Crystal  Case  Functional  E_kin,⊥ of the S atom at 9 fs [eV]  E_kin,⊥ of the S atom at 19.42 fs [eV]  E_kin,⊥ of the S atom at 32.62 fs [eV]  E_kin,⊥ of the S atom at 47.56 fs [eV]  E_kin,⊥ of the S atom at 71.45 fs [eV]  E_kin,⊥ of the S atom at 101.17 fs [eV]
S/Mo(100) at a coverage of 7.6 atoms/nm²  recoil ejection of S from the surface, PKA: outermost S with 5 S–Mo bonds to the surface, E_PKA = 5.938 eV, direction: outward normal, cell: 0.79 nm², temperature: 0 K, one trajectory  r²SCAN molecular dynamics  5.15  3.52  1.94  1.07  0.61  0.40